With r2SCAN, we obtain for Ge on Al's site next to a vacancy of N in wurtzite AlN (space group P63mc) (charge -2) a Q_N (Bader, single atom at r = 3.1 Å from the defect centre) of -2.42 e, a Q_Al (Bader, single atom at r = 3.2 Å from the defect centre) of 2.41 e, a mean Bader charge on 3 Al atoms at 3.4 Å from the defect centre of 2.41 e and a Q_Al (Bader, single atom at r = 3.6 Å from the defect centre) of 2.41 e.
Calculations on an N atom (bonded to 2 C and Si, and to Si of the surface; one of 2 alike) of intact adsorbed SiMe2(NMe2)2 on clean (0001) surface of β-Si<sub>3</sub>N<sub>4</sub> (surface concentration Γ = 0.67 nm⁻²) with r2SCAN on r2SCAN+rVV10 geometries (remark: the surface is metastable, as it has a lower form; at best metastable, as a reacted form is lower) yield an initial-state Bader charge of N (no core hole) of -1.60 e, a Bader charge on core-ionised N, counting the hole's positive charge of -1.38 e and a change in adsorbate Bader electron population from the ground state to the core-hole state (overestimates electron transfer) of 0.20.